First-principles data

Ta3AlC2(0001) on a KLaO2(10-14) substrate was studied in r²SCAN+rVV10 with HSE06 band edges (remark: this method failed a lab check: a barrier's change between two metals on one substrate), where its electron injection barrier equals 1.27 eV and its hole injection barrier equals 3.86 eV.
Within r²SCAN with HSE06 band edges, ZrZn on Ge(001) (remark: this method failed its lab check) is found to have an electron injection barrier of 0.51 eV and a hole injection barrier of 0.14 eV.
the Tl(0001)–Li2CO3(001) (zabuyelite structure) interface was studied in r²SCAN+rVV10 with HSE06 band edges, where its electron injection barrier equals 3.02 eV.
a film of La2Sn5 on CdTe(110) was studied in r²SCAN with HSE06 band edges (remark: this method failed its lab check), where its electron injection barrier equals -0.19 eV and its hole injection barrier equals 1.43 eV.
Within r²SCAN with HSE06 band edges, a film of V2AlC on CdSe(0001) (remark: this method failed its lab check) is found to have an electron injection barrier of -0.63 eV and a hole injection barrier of 2.04 eV.
monolayer SnO on RhTe2 was studied in r²SCAN+rVV10 with HSE06 band edges (remark: this method failed a lab check: a barrier's change between two contacts, against spectra), where its electron injection barrier equals 2.205 eV and its hole injection barrier equals 1.784 eV.
TiAl(001) on a rhombohedral GeTe(11-20) substrate was studied in r²SCAN+rVV10 with HSE06 band edges (remark: this method failed a lab check: a barrier's change between two metals on one substrate), where its electron injection barrier equals 0.52 eV.
Within HSE06, tin impurity on the gallium site at the Al(001)/GaAs(001) interface, arsenic-terminated (1.56×10¹⁴ per cm²) (remark: an idealized interface; the same calculation in r2SCAN failed its lab check on Si and Ge) is found to have an electron Schottky barrier height of 0.15 eV and a hole barrier height of 1.20 eV.
Within r²SCAN with HSE06 band edges, a film of ZrNi2Si2 on α-Ga2O3(0001) (remark: this method failed its lab check) is found to have an electron injection barrier of 0.29 eV and a hole injection barrier of 4.34 eV.
a film of BePd on 3C-SiC(110) was studied in r²SCAN with HSE06 band edges (remark: this method failed its lab check), where its electron injection barrier equals 0.69 eV and its hole injection barrier equals 1.54 eV.
Within r²SCAN+rVV10 with HSE06 band edges, Pm-3m ScPd3(110) on Fm-3m SrF2(110) (remark: this method failed a lab check: a barrier's change between two metals on one substrate) is found to have an electron injection barrier of 1.95 eV and a hole injection barrier of 7.13 eV.
Within r²SCAN+rVV10 with HSE06 band edges, MoSi2(001) on a rhombohedral GeTe(11-20) substrate (remark: this method failed a lab check: a barrier's change between two metals on one substrate) is found to have an electron injection barrier of 0.69 eV.
Within r²SCAN+rVV10 with HSE06 band edges, the Pt(001)–LiGaO2(010) (β-NaFeO2 structure) interface is found to have an electron injection barrier of 2.08 eV.
Ta2B(001) on a cubic SrZrO3(100) substrate was studied in r²SCAN+rVV10 with HSE06 band edges (remark: this method failed a lab check: a barrier's change between two metals on one substrate), where its electron injection barrier equals 1.38 eV and its hole injection barrier equals 3.46 eV.
a film of TiSi2 on Si(001), with segregated Hf was studied in r²SCAN with HSE06 band edges (remark: this method failed its lab check), where its electron injection barrier equals 0.44 eV and its hole injection barrier equals 0.68 eV.
Cu2SnTe3(010) on a CuAlS2(110) substrate was studied in r²SCAN+rVV10 with HSE06 band edges (remark: this method failed a lab check: a barrier's change between two metals on one substrate), where its electron injection barrier equals 2.01 eV and its hole injection barrier equals 1.13 eV.